r²SCAN+rVV10 predicts that Ni-MOF-74 (C$_{8}$H$_{2}$Ni$_{2}$O$_{6}$) has a nearest-neighbour H–C distance of 1.08 angstrom, a nearest-neighbour C–O distance of 1.26 angstrom, a d$_{NN}$(C–C) of 1.39 angstrom and a nearest-neighbour Ni–O distance of 1.97 angstrom.
r2SCAN meta-GGA predicts that monoclinic ZnMnPa$_{2}$O$_{8}$ (C2) has a nearest-neighbour Mn–O distance of 1.88 angstrom, a nearest-neighbour Zn–O distance of 1.97 angstrom and a nearest-neighbour Pa–O distance of 2.11 angstrom.
r2SCAN meta-GGA predicts that tetragonal Gd$_{3}$Al$_{2}$ (P4$_{2}$/mnm) has a d$_{NN}$(Al–Al) of 2.74 angstrom and a nearest-neighbour Gd–Al distance of 3.12 angstrom.
r2SCAN meta-GGA predicts that orthorhombic Fe$_{7}$Co (Immm) has a nearest-neighbour Fe–Co distance of 2.44 angstrom and a d$_{NN}$(Fe–Fe) of 2.46 angstrom.
r2SCAN meta-GGA predicts that orthorhombic CsCeF$_{5}$ (Immm) has a nearest-neighbour Ce–F distance of 2.10 angstrom and a nearest-neighbour Cs–F distance of 2.95 angstrom.
r²SCAN+U gives NaPu2F8 (P-1) a nearest-neighbour Pu–F distance of 2.28 angstrom and a nearest-neighbour Na–F distance of 2.31 angstrom.
r2SCAN meta-GGA predicts that tetragonal Nb$_{5}$Sb$_{4}$ (I4/m) has a nearest-neighbour Nb–Sb distance of 2.80 angstrom and a d$_{NN}$(Nb–Nb) of 2.96 angstrom.
r2SCAN meta-GGA gives monoclinic Ba$_{2}$LaRhO$_{6}$ (C2/m) a nearest-neighbour Rh–O distance of 1.95 angstrom, a nearest-neighbour La–O distance of 2.34 angstrom and a nearest-neighbour Ba–O distance of 2.79 angstrom.
r2SCAN meta-GGA gives monoclinic Li$_{2}$Pb$_{3}$NpS$_{6}$ (C2/m) a nearest-neighbour Li–S distance of 2.67 angstrom, a nearest-neighbour Np–S distance of 2.70 angstrom and a nearest-neighbour Pb–S distance of 2.87 angstrom.
r2SCAN meta-GGA gives monoclinic AcIO$_{5}$ (C2/c) a nearest-neighbour I–O distance of 1.81 angstrom and a nearest-neighbour Ac–O distance of 2.43 angstrom.
r2SCAN meta-GGA gives hexagonal La$_{3}$Ni$_{2}$In$_{3}$ (P$\bar{6}$2m) a nearest-neighbour La–Ni distance of 3.02 angstrom and a nearest-neighbour Ni–In distance of 3.05 angstrom.
r2SCAN meta-GGA predicts that rhombohedral ScTi$_{6}$Ge$_{4}$ (R$\bar{3}$m) has a nearest-neighbour Sc–Ge distance of 2.66 angstrom and a nearest-neighbour Ti–Ge distance of 2.68 angstrom.
r2SCAN meta-GGA predicts that monoclinic La$_{3}$Cu$_{4}$Au$_{2}$ (C2/m) has a d$_{NN}$(Cu–Cu) of 2.42 angstrom, a nearest-neighbour Cu–Au distance of 2.61 angstrom and a nearest-neighbour La–Cu distance of 3.12 angstrom.
r2SCAN meta-GGA predicts that orthorhombic K$_{5}$(PO$_{4}$)F$_{2}$ (Amm2) has a nearest-neighbour P–O distance of 1.55 angstrom, a nearest-neighbour K–F distance of 2.58 angstrom and a nearest-neighbour K–O distance of 2.61 angstrom.
r²SCAN+rVV10 gives triclinic C$_{17}$H$_{14}$BrFO$_{2}$S (P$\bar{1}$) a nearest-neighbour C–H distance of 1.08 angstrom, a nearest-neighbour C–F distance of 1.36 angstrom, a nearest-neighbour C–O distance of 1.36 angstrom, a d$_{NN}$(C–C) of 1.37 angstrom, a nearest-neighbour O–S distance of 1.50 angstrom and a nearest-neighbour C–Br distance of 1.91 angstrom.
r2SCAN meta-GGA gives monoclinic BaTi$_{12}$S$_{16}$ (Cm) a nearest-neighbour Ti–S distance of 2.42 angstrom and a nearest-neighbour Ba–S distance of 3.19 angstrom.